Calculated properties

MgZr3Rh2 in P4mm / r2SCAN / mean interband ε2 from 800 to 2500 nm 47
rhombohedral TlAc<sub>2</sub>PaS<sub>6</sub> in #146 / r²SCAN+rVV10 / distance to the next valence band 0.88 eV
monoclinic KCe(SO<sub>4</sub>)<sub>2</sub>·H<sub>2</sub>O in #14 / r²SCAN+U / mean Bader basin volume (K) 20.4 Å³ / mean Bader basin volume (Ce) 17.0 Å³ / mean Bader basin volume (H) 2.0 Å³ / mean Bader basin volume (S) 3.5 Å³ / mean Bader basin volume (O) 16.0 Å³
monoclinic NiAuSn<sub>4</sub> in #14 / r2SCAN / states at the Fermi level per eV per atom of its element (Ni 3d) 0.21 / states at the Fermi level per eV per atom of its element (Au 5d) 0.051 / states at the Fermi level per eV per atom of its element (Sn 5s) 0.050 / states at the Fermi level per eV per atom of its element (Sn 5p) 0.41
HfMnCo in Imma / r2SCAN / volume 15 Å³/atom
tetragonal Mn<sub>2</sub>Si in #139 / r2SCAN / nearest neighbours (Mn–Si) 2.48 Å
tetragonal SrNi<sub>2</sub>P<sub>2</sub> in #129 / r2SCAN / interband ε2 (0.5 eV) 47 / interband ε2 (0.75 eV) 34 / interband ε2 (1 eV) 28 / interband ε2 (1.25 eV) 19 / interband ε2 (1.5 eV) 12 / interband ε2 (2 eV) 8.5
monoclinic NbMoTe<sub>4</sub> in #12 / r²SCAN+rVV10 / states at the Fermi level per eV per atom of its element (Nb 4d) 0.70 / states at the Fermi level per eV per atom of its element (Mo 4d) 0.75 / states at the Fermi level per eV per atom of its element (Te 5s) 0.004 / states at the Fermi level per eV per atom of its element (Te 5p) 0.22
tetragonal CoAuSn<sub>4</sub> in #123 / r2SCAN / volume 22 Å³/atom
tetragonal ScPdPt<sub>6</sub> in #123 / r2SCAN / mean interband ε2 from 800 to 2500 nm 58
monoclinic C<sub>2</sub>H<sub>6</sub>ClNO<sub>4</sub>S<sub>2</sub> in #14 / r²SCAN + spin-orbit coupling / valence spin splitting 0.00 meV / valence spin splitting coefficient α 0.00 eV Å / conduction spin splitting 0.00 meV / conduction spin splitting coefficient α 0.00 eV Å
monoclinic Ba<sub>4</sub>Au<sub>3</sub>S in #6 / r2SCAN / mean Bader charge (Ba) 1.28 e / mean Bader charge (Au) -1.21 e / mean Bader charge (S) -1.49 e